At the r²SCAN on HSE06 geometries level, B on Ge's site next to interstitial F in zinc-blende SiGe (F-43m) (an ordered alloy, charge -1, spin 1/2, about Cs symmetry, nucleus: Si with 4 Ge at 2.39 to 2.40 Å, 5.51 Å from the atom with the most spin) (remark: this charge is never the stable one; probably depends on the cell's size; the isotropic part lacks core polarization) shows an isotropic ²⁹Si hyperfine coupling a of -48.8 MHz and an axial ²⁹Si hyperfine coupling b (A∥ = a + 2b) of -3.41 MHz.